Simulation summary

When trigonal Fe₂K₃Cl₉ (space group P3̄m1) is calculated with r2SCAN with spin–orbit coupling, the E_MAE is 0.048 meV per magnetic atom. When La2Cr2Ge2N (space group C2/m) is calculated with r2SCAN with spin–orbit coupling, the E_MAE is 0.054 meV per magnetic atom. When tetragonal Ru₅MnY₂B₂ (space group P4/mbm) is calculated with r2SCAN with spin–orbit coupling, the E_MAE is -0.78 meV per magnetic atom. When trigonal Ga₂Ni₃Fe (space group P3̄m1) is calculated with r2SCAN with spin–orbit coupling, the E_MAE is -0.29 meV per magnetic atom. When tetragonal CoFeZrGe₂ (space group I4̄m2) is calculated with r2SCAN with spin–orbit coupling, the E_MAE is -0.34 meV per magnetic atom. When Co2HfAl (space group Fm-3m) is calculated with r2SCAN with spin–orbit coupling, the E_MAE is -0.24 meV per magnetic atom. We ran r2SCAN with spin–orbit coupling on hexagonal PtCo₃Sc₂ (space group P6₃/mmc) and found that its E_MAE is 0.39 meV per magnetic atom. When monoclinic Fe₂Y₂Si₂C (space group C2/m) is calculated with r2SCAN with spin–orbit coupling, the E_MAE is 0.028 meV per magnetic atom. We ran r2SCAN with spin–orbit coupling on Ti3FeNi2 (space group Cmmm) and found that its E_MAE is 0.036 meV per magnetic atom. When SrMnF4 (space group Cmcm) is calculated with r2SCAN with spin–orbit coupling, the E_MAE is 0.012 meV per magnetic atom. We ran r2SCAN with spin–orbit coupling on trigonal CrLiCs₂I₆ (space group P3̄m1) and found that its E_MAE is 0.17 meV per magnetic atom. When cubic FeBiSr₂O₆ (space group Fm3̄m) is calculated with r2SCAN with spin–orbit coupling, the E_MAE is -1.0 meV per magnetic atom. When monoclinic Pd₈Fe₂Sc (space group C2/m) is calculated with r2SCAN with spin–orbit coupling, the E_MAE is 0.19 meV per magnetic atom and the magnetic anisotropy field HK is 1.7 T.